Calculated properties

Task: estimate the DFT (r2SCAN) result for an In atom (with a share of the trapped electrons; neighbours O at 2.17, 2.19, 2.20, 2.27 and 2.38 Å; nearest metal Zn at 2.71 Å; 2.01 Å from the defect) at an O vacancy holding one H (charge -1; as H on metal; the missing O was bonded to 1 In, 1 Ga and 2 Zn; nearest metals Ga at 1.5 Å, Zn at 1.9 Å, In at 2.0 Å, Zn at 2.7 Å and Zn at 2.8 Å) in amorphous mixed oxide of indium, gallium and zinc in the atomic proportions 5:1:6 (remark: a learned potential made the glass; it may ionize in a larger cell; metals trap two of the electrons, and in HSE06 such forms are almost never as stable as charge +1).
Answer: gain of s electrons in the atom's sphere (relative to the same atom without the defect) 0.08

Q: What does DFT (r2SCAN) give for a Zn atom (with a share of the trapped electrons; neighbours O at 1.89 and 2.01 Å; nearest metal Ga at 2.32 Å; 2.31 Å from the defect) at interstitial H (charge -1; as a hydroxyl; nearest metals Zn at 2.3 Å, Zn at 2.4 Å, Ga at 2.6 Å, Zn at 2.9 Å and Ga at 2.9 Å) in Ga-Zn-O in the amorphous phase (Ga:Zn at. ratio 1:1) (remark: a learned potential made the glass; metals trap two of the electrons; includes a lasting rearrangement of the glass)?
A: The gain of s electrons in the atom's sphere (relative to the same atom without the defect) is 0.13.

Q: What does DFT (r2SCAN) give for an In atom (with a share of the trapped electrons; neighbours O at 2.20, 2.24, 2.25 and 2.26 Å; nearest metal In at 2.98 Å; 2.81 Å from the defect) at interstitial H (charge -1; as a hydroxyl; nearest metals Zn at 2.5 Å, Zn at 2.7 Å, In at 2.8 Å, In at 2.8 Å and In at 2.9 Å) in In-Zn-O in the amorphous phase (In:Zn at. ratio 5:1) (remark: a learned potential made the glass; it may ionize in a larger cell; metals trap two of the electrons, and in HSE06 such forms are almost never as stable as charge +1)?
A: The gain of s electrons in the atom's sphere (relative to the same atom without the defect) is 0.13.

Q: What does DFT (r2SCAN) give for an In atom (with a share of the trapped electrons; neighbours O at 2.15, 2.23, 2.25 and 2.31 Å; nearest metal Ga at 2.74 Å; 1.59 Å from the defect) at an O vacancy (charge 0; the missing O was bonded to 1 In and 2 Ga; nearest metals In at 1.6 Å, Ga at 1.7 Å, Ga at 2.4 Å, Ga at 3.2 Å and Ga at 3.7 Å) in In-Ga-O in the amorphous phase (In:Ga at. ratio 1:2) (remark: a learned potential made the glass)?
A: The gain of s electrons in the atom's sphere (relative to the same atom without the defect) is 0.14.

Task: estimate the DFT (r2SCAN) result for a Ga atom (with a share of the trapped electrons; neighbours O at 1.88, 1.90, 2.06 and 2.08 Å; nearest metal Ga at 2.41 Å; 3.46 Å from the defect) at interstitial H (charge -1; as a hydroxyl; nearest metals Ga at 2.4 Å, Ga at 2.6 Å, Ga at 2.6 Å, Ga at 2.7 Å and Ga at 2.8 Å) in amorphous Ga2O3 (remark: a learned potential made the glass; metals trap two of the electrons; includes a lasting rearrangement of the glass).
Answer: gain of s electrons in the atom's sphere (relative to the same atom without the defect) 0.09

Q: What does DFT (r2SCAN) give for an In atom (with a share of the trapped electrons; neighbours O at 2.13, 2.19, 2.21 and 2.39 Å; nearest metal Ga at 2.86 Å; 1.9 Å from the defect) at an O vacancy (charge 0; the missing O was bonded to 2 In and 1 Ga; nearest metals Ga at 1.6 Å, In at 1.9 Å, In at 2.6 Å, Ga at 3.1 Å and In at 3.6 Å) in amorphous In-Ga oxide (In:Ga = 2:1) (remark: a learned potential made the glass)?
A: The gain of s electrons in the atom's sphere (relative to the same atom without the defect) is 0.11.

Task: estimate the DFT (r2SCAN) result for a Zn atom (with a share of the trapped electrons; neighbours O at 1.93, 1.98 and 2.08 Å; nearest metal Zn at 2.43 Å; 1.8 Å from the defect) at an O vacancy (charge 0; the missing O was bonded to 1 Ga and 3 Zn; nearest metals Zn at 1.4 Å, Zn at 1.8 Å, Zn at 1.8 Å, Ga at 3.2 Å and Zn at 3.2 Å) in Ga-Zn-O in the amorphous phase (Ga:Zn at. ratio 1:2) (remark: a learned potential made the glass; includes a lasting rearrangement of the glass).
Answer: gain of s electrons in the atom's sphere (relative to the same atom without the defect) 0.08